DFT results

[SevenNet-0 (machine-learned potential)] Ge2 Ni1 Ru1 Sc1 (space group I-4m2, tetragonal) (remark: without LO-TO splitting): highest phonon wavenumber at q = 0 (without LO–TO splitting) = 276 cm^-1
[MACE-MPA-0 (machine-learned potential)] Hg8 Se1 Te7 (space group Fmm2, orthorhombic) (remark: without LO-TO splitting): highest phonon wavenumber at q = 0 (without LO–TO splitting) = 138 cm^-1